Simulation summary

Within r2SCAN, Ca2MgIr3Si4 (P-4m2) is found to have a hyperbolic bandwidth of 0.00 eV and a mean imaginary part of the interband dielectric function from 800 to 2500 nm of 45.
Ca2PdPt3As4 (P-4m2) was studied in r2SCAN, where its hyperbolic bandwidth equals 0.00 eV and its mean imaginary part of the interband dielectric function from 800 to 2500 nm equals 34.
Within r2SCAN, Fe2RhSi (P4mm) is found to have a hyperbolic bandwidth of 0.00 eV and a mean imaginary part of the interband dielectric function from 800 to 2500 nm of 35.
CaPd2As2 (P4/nmm) was studied in r2SCAN, where its hyperbolic bandwidth equals 0.00 eV and its mean imaginary part of the interband dielectric function from 800 to 2500 nm equals 42.
Ga5Al (Cmmm) was studied in r2SCAN, where its hyperbolic bandwidth equals 0.00 eV and its mean imaginary part of the interband dielectric function from 800 to 2500 nm equals 69.
Within r2SCAN, BaSrCa2Pd (P4/mmm) is found to have a hyperbolic bandwidth of 0.00 eV and a mean imaginary part of the interband dielectric function from 800 to 2500 nm of 24.
La3Ir4Al7 (C2/m) was studied in r2SCAN, where its hyperbolic bandwidth equals 0.00 eV and its mean imaginary part of the interband dielectric function from 800 to 2500 nm equals 46.
La2Mg3Zn2 (C2/m) was studied in r2SCAN, where its hyperbolic bandwidth equals 0.00 eV and its mean imaginary part of the interband dielectric function from 800 to 2500 nm equals 43.
Within r2SCAN, SrPtSn (C2/m) is found to have a hyperbolic bandwidth of 0.00 eV and a mean imaginary part of the interband dielectric function from 800 to 2500 nm of 26.
La6NiZn5 (Immm) was studied in r2SCAN, where its hyperbolic bandwidth equals 0.00 eV and its mean imaginary part of the interband dielectric function from 800 to 2500 nm equals 37.
ZnInGa (C2/m) was studied in r2SCAN, where its hyperbolic bandwidth equals 0.00 eV and its mean imaginary part of the interband dielectric function from 800 to 2500 nm equals 89.
Within r2SCAN, Ta5Nb2Pt (C2/m) is found to have a hyperbolic bandwidth of 0.00 eV and a mean imaginary part of the interband dielectric function from 800 to 2500 nm of 65.
Ca5AgIn4 (P4/mmm) was studied in r2SCAN, where its hyperbolic bandwidth equals 0.00 eV and its mean imaginary part of the interband dielectric function from 800 to 2500 nm equals 20.
Within r2SCAN, ScNi3Zn2 (P6/mmm) is found to have a hyperbolic bandwidth of 0.00 eV and a mean imaginary part of the interband dielectric function from 800 to 2500 nm of 41.
TiNi6Sn (P4/mmm) was studied in r2SCAN, where its hyperbolic bandwidth equals 0.00 eV and its mean imaginary part of the interband dielectric function from 800 to 2500 nm equals 56.
Within r2SCAN, Ba2PtZn6 (P-3m1) is found to have a hyperbolic bandwidth of 0.00 eV and a mean imaginary part of the interband dielectric function from 800 to 2500 nm of 36.
Within r2SCAN, Sr2Pd4Ge3P (P-4m2) is found to have a hyperbolic bandwidth of 0.00 eV and a mean imaginary part of the interband dielectric function from 800 to 2500 nm of 37.
Within r2SCAN, BaZnGa (P-6m2) is found to have a hyperbolic bandwidth of 0.04 eV and a mean imaginary part of the interband dielectric function from 800 to 2500 nm of 25.
Within r2SCAN, Sr3Cu9Si2 (Immm) is found to have a hyperbolic bandwidth of 0.00 eV and a mean imaginary part of the interband dielectric function from 800 to 2500 nm of 27.
Within r2SCAN, Ba3Au4Zn2In2 (P-3m1) is found to have a hyperbolic bandwidth of 0.00 eV and a mean imaginary part of the interband dielectric function from 800 to 2500 nm of 30.
LaAg2GaAl (P4/nmm) was studied in r2SCAN, where its hyperbolic bandwidth equals 0.00 eV and its mean imaginary part of the interband dielectric function from 800 to 2500 nm equals 34.
Ca6AgZn5 (Cmmm) was studied in r2SCAN, where its hyperbolic bandwidth equals 0.00 eV and its mean imaginary part of the interband dielectric function from 800 to 2500 nm equals 12.
YMg3Cu3 (P6_3/m) was studied in r2SCAN, where its hyperbolic bandwidth equals 0.00 eV and its mean imaginary part of the interband dielectric function from 800 to 2500 nm equals 57.
Mo2Pt (I4_1/amd) was studied in r2SCAN, where its hyperbolic bandwidth equals 0.00 eV and its mean imaginary part of the interband dielectric function from 800 to 2500 nm equals 71.
SrCaNiSi (R3m) was studied in r2SCAN+rVV10, where its hyperbolic bandwidth equals 0.20 eV and its mean imaginary part of the interband dielectric function from 800 to 2500 nm equals 25.
Within r2SCAN, Ba3Ag2Al7 (R-3m) is found to have a hyperbolic bandwidth of 0.00 eV and a mean imaginary part of the interband dielectric function from 800 to 2500 nm of 37.
Ca2YMg3 (P4/mmm) was studied in r2SCAN, where its hyperbolic bandwidth equals 0.00 eV and its mean imaginary part of the interband dielectric function from 800 to 2500 nm equals 22.
FeNi2Zn (Pmmm) was studied in r2SCAN, where its hyperbolic bandwidth equals 0.00 eV and its mean imaginary part of the interband dielectric function from 800 to 2500 nm equals 21.
Within r2SCAN, Zr2PtCu (P21/m) is found to have a hyperbolic bandwidth of 0.00 eV and a mean imaginary part of the interband dielectric function from 800 to 2500 nm of 42.
LaPd6Cu6 (Immm) was studied in r2SCAN, where its hyperbolic bandwidth equals 0.00 eV and its mean imaginary part of the interband dielectric function from 800 to 2500 nm equals 36.
Within r2SCAN, Mg12Ag6Al (R-3) is found to have a hyperbolic bandwidth of 0.00 eV and a mean imaginary part of the interband dielectric function from 800 to 2500 nm of 50.
Within r2SCAN, La3Cu2Ga (Cmmm) is found to have a hyperbolic bandwidth of 0.00 eV and a mean imaginary part of the interband dielectric function from 800 to 2500 nm of 37.